| Formula | Symmetry | Functional | Theoretical energy gap [eV] |
|---|---|---|---|
| Bi2HfTeO7 | P1 | r²SCAN+D3 | 2.98 |
| TaCo5 | F-43m | DFT (r2SCAN) | 0.00 |
| SrMnO2 | P21/c | r²SCAN+U | 1.81 |
| β-selenium(IV) oxide | - | hybrid DFT (HSE06) | 5.20 |
| Si5As2P2H8 | C2 | DFT (r2SCAN) | 1.56 |
| NiMoN2 | P63/mmc | hybrid DFT (HSE06) | 0.51 |
| Sr2MgS3 | P-3m1 | HSE06 with spin-orbit coupling | 3.43 |
| Bi2ScS4Cl | C2/m | hybrid DFT (HSE06) | 2.52 |